formula & space group & system & method & remark & result & measured \\
\hline
zinc-blende GaAs & - & - & HSE06@PBE & - & theoretical band gap 0.8 eV & band gap 1.43 eV (bulk) \\
1T-PtSSe & - & isolated sheet, 2L & DFT-LDA & doubtful & electron affinity 5.3 eV & - \\
rock-salt ZrC & Fm-3m & (110) facet, 6.7 Å thick layer & PET-OMAD-S (machine-learned potential) & - & surface energy 3.3 J/m² & ZrC (Fm-3m): mean surface energy 0.9 J/m² \\
FeCo3 & Pmmm & (110) facet, 4.0 Å thick layer & GGA-PBEsol & - & surface energy 2.5 J/m² & - \\
Ba2CaB2O6 & C2/m & (100) facet, 8.4 Å thick layer & HSE06@PBE & - & theoretical band gap 4.5 eV & - \\
Hf2ZrTiN4 & P2/m & W dopant on a Ti site (W(Ti)), 1-in-4 replacement & GGA-PBEsol & - & density of states within about 0.4 eV of the Fermi level 0.351 states/eV per atom & - \\
ScTaPt2Ga2 & Pmc2_1 & neutral Pt monovacancy (V(Pt)) (4-fold site), 24-atom supercell, referenced to the pure elements & GGA-PBEsol & - & defect formation energy 2.0 eV & - \\
Co4HfZrSi4 & C2/m & (010) facet, 5.6 Å thick layer & GGA-PBE & - & surface energy 2.5 J/m² & - \\